{"formula": "thermal ALD of CoSi2 on Si-terminated CoSi2(111) from Co(Me-amd)2, then SiCl4, then H2", "case": "doses: 10 Pa for 2 s then 100 Pa for 10 s then 100 Pa for 10 s, with 5 s purges, Me-amd: N,N'-dimethylacetamidinate", "xc": "a mean-field microkinetic model on rev-vdW-DF2 (worse than guessing on published processes)", "remark": "this model missed its lab check; growth from the precursor alone may be false; the precursor already loosens a ligand as it lands; the model has no sink for the precursor's carbon, so any that stays limits growth; no growth of CoSi2, with solid C favoured; that may be false, as this functional puts deposition too far uphill", "net number of Co atoms deposited per unit area per cycle at 100 °C [atoms/nm²]": 0.00, "net number of Si atoms deposited per unit area per cycle at 100 °C [atoms/nm²]": 0.00}
{"formula": "thermally driven ALD of CoSi on cobalt/silicon-terminated CoSi(100), dosing the diazadiene complex [Co(iPr-dad)2] and then SiH4", "case": "doses: 10 Pa for 2 s then 100 Pa for 10 s, with 5 s purges, iPr-dad: 1,4-diisopropyl-1,4-diazabutadiene", "xc": "a mean-field microkinetic model on r2SCAN+rVV10//rev-vdW-DF2 (worse than guessing on published processes)", "remark": "this model missed its lab check; growth from the precursor alone may be false; the model has no sink for the precursor's carbon, so any that stays limits growth; the slab's lower magnetic state isn't used; no growth of CoSi, with solid Si3N4 favoured; that may be false, as this functional puts deposition too far uphill", "net number of Co atoms deposited per unit area per cycle at 100 °C [atoms/nm²]": 0.00, "net number of Si atoms deposited per unit area per cycle at 100 °C [atoms/nm²]": 0.00, "net number of Co atoms deposited per unit area per cycle at 200 °C [atoms/nm²]": 0.00, "net number of Si atoms deposited per unit area per cycle at 200 °C [atoms/nm²]": 0.00}